Co3Si3Ge (Cm) / SevenNet-0 (machine-learned potential) (remark: doubtful: the cell and its end members may not have kept one structure) / mixing energy relative to Co3Ge4 and Co3Si4 in the C2/m structure: -15.42 meV atom⁻¹